At the PBE+U level, PbGeTi2O6 [No. 123] (at the lattice parameters of PbGeHf2O6) shows an electron effective mass of 0.31 m₀.
According to PBE, Zn4SSeTe2 [No. 156] has an electron effective mass of 0.09 m₀.
According to PBEsol, rhombohedral aluminum carbide (+3% (0001) biaxial strain) (remark: doubtful) has an electron effective mass of 0.31 m₀.
At the PBEsol level, Pb2HfTiO6 [Fm-3m] (-2.4% uniaxial strain along [110]) (remark: doubtful) shows an electron effective mass of 0.33 m₀.
According to PBEsol, Li3AgSe2 [No. 67] has an electron effective mass of 0.40 m₀.
According to PBEsol, monoclinic sodium hydroxide [No. 11] (+2.25% (010) biaxial strain) has an electron effective mass of 0.47 m₀.
At the PW91 level, K2NiF6 [Fm-3m] shows an electron effective mass of 2.99 m₀.
According to PBEsol, PZT 50/50 [No. 87] (remark: doubtful) has an electron effective mass of 0.79 m₀.
At the PBEsol level, Pb2F2ClBr [No. 99] (+3% uniaxial deformation along [100]) shows an electron effective mass of 0.44 m₀.
At the TPSS level, BiAgRbCsCl6 [No. 216] shows an electron effective mass of 0.38 m₀.
At the r2SCAN level, thenardite (sodium sulfate) [No. 70] (biaxially strained by +3% in the (001) plane, cell otherwise fixed) shows an electron effective mass of 0.53 m₀.
According to PBEsol, Cs2LiVO4 [Cmc21] (+2% biaxial strain in the (001) plane, other dimensions held) (remark: doubtful) has an electron effective mass of 3.97 m₀.
According to PBEsol, a two-dimensional structure of TiZrHfS6 has an electron effective mass of 0.53 m₀.
At the WC level, Si2GeN4 [No. 11] (shear strain of +2.4% between the [100] and [010] directions) (remark: doubtful) shows an electron effective mass of 0.50 m₀.
According to PBEsol, Ge3N4 [I-43d] (-1.2% uniaxial strain along [110]) has an electron effective mass of 0.22 m₀.
According to r2SCAN, Tl6SiGeF14 [No. 65] (+2.4% (100) biaxial strain) has an electron effective mass of 0.50 m₀.
According to PBE, tantalum pentoxide [No. 12] has an electron effective mass of 0.45 m₀.
According to r²SCAN+D3(BJ), CuNa2F4 [No. 14] (remark: doubtful) has an electron effective mass of 5.87 m₀.
According to PBEsol, ZnN4H8Br2 [No. 12] (+1% (001) biaxial strain) has an electron effective mass of 0.57 m₀.
At the PBE+D3(BJ) level, SnZnO2 [No. 99] (remark: doubtful) shows an electron effective mass of 0.32 m₀.
According to r2SCAN, ZnCdS2 [No. 156] (-1.2% (10-10) biaxial strain) has an electron effective mass of 0.18 m₀.
According to r2SCAN, rocksalt lithium chloride [No. 225] (-2% (001) biaxial strain) has an electron effective mass of 0.47 m₀.
According to GLLB-SC, a two-dimensional structure of gallium selenide (+1.5% uniaxial strain along the shortest lattice vector) has an electron effective mass of 0.17 m₀.
At the MS2 level, Hf3GeO8 [No. 12] shows an electron effective mass of 0.53 m₀.
According to LDA, Nb2AlLaO8 [No. 5] has an electron effective mass of 0.99 m₀.
At the GLLB-SC level, AlGaSc2O6 [No. 8] (at 7.5 GPa) shows an electron effective mass of 0.52 m₀.
At the PBEsol level, WSnO5 [No. 26] shows an electron effective mass of 0.55 m₀.
According to PBEsol, Li2CdSiO4 [C2221] has an electron effective mass of 0.47 m₀.
At the RPBE level, cubic barium zirconate [No. 221] (-1.5% (001) biaxial strain) shows an electron effective mass of 0.52 m₀.
At the SCAN level, Zn2InGa3O8 [R-3m] shows an electron effective mass of 0.24 m₀.
At the PBEsol level, In2Al3NP4 [Cm] (+2% biaxial strain in the (010) plane, other dimensions held) shows an electron effective mass of 0.12 m₀.
According to WC, Cs2PNO6 [No. 6] (-2% (100) biaxial strain) has an electron effective mass of 1.17 m₀.